Task: estimate the derived from HSE06, and from the Bethe-Salpeter equation (on r2SCAN's bands, from G0W0's gap), with any spin-orbit correction result for Er₄F₂₁INa₃O₃Rb₇ (R3m, rhombohedral) (gap: G0W0).
Answer: photon energy of the first bright exciton, with its try's spin-orbit shift 5.76 eV

Q: What does derived from HSE06, and from the Bethe-Salpeter equation (on r2SCAN's bands, from G0W0's gap), with any spin-orbit correction give for O₄SSi (Pnma, orthorhombic) (gap: G0W0)?
A: The photon energy of the first bright exciton, with its try's spin-orbit shift is 6.27 eV.

Q: What does derived from HSE06, and from the Bethe-Salpeter equation (on r2SCAN's bands, from G0W0's gap), with any spin-orbit correction give for HfO₆Sn₂Ti (R3, rhombohedral) (gap: G0W0)?
A: The photon energy of the first bright exciton, with its try's spin-orbit shift is 3.21 eV.

Q: What does derived from HSE06, and from the Bethe-Salpeter equation (on r2SCAN's bands, from G0W0's gap), with any spin-orbit correction give for LiSbO2 (P21/c) (gap: G0W0)?
A: The photon energy of the first bright exciton, with its try's spin-orbit shift is 4.18 eV.

Task: estimate the derived from HSE06, and from the Bethe-Salpeter equation (on r2SCAN's bands, from G0W0's gap), with any spin-orbit correction result for O₄SeSi (C2/m, monoclinic).
Answer: photon energy of the first bright exciton, with its try's spin-orbit shift 5.19 eV

Task: estimate the derived from HSE06, and from the Bethe-Salpeter equation (on r2SCAN's bands, from G0W0's gap), with any spin-orbit correction result for In₂NdO₆Y (P31m, trigonal) (gap: G0W0).
Answer: photon energy of the first bright exciton, with its try's spin-orbit shift 3.92 eV

Task: estimate the derived from HSE06, and from the Bethe-Salpeter equation (on r2SCAN's bands, from G0W0's gap), with any spin-orbit correction result for BiLiO₂ (P2₁/c, monoclinic) (gap: G0W0).
Answer: photon energy of the first bright exciton, with its try's spin-orbit shift 3.43 eV

Q: What does derived from the Bethe-Salpeter equation (on r2SCAN's bands, from G0W0's gap), with any spin-orbit correction give for Na3NbO4 (P2/c) (gap: G0W0)?
A: The photon energy of the first bright exciton, with its try's spin-orbit shift is 4.76 eV.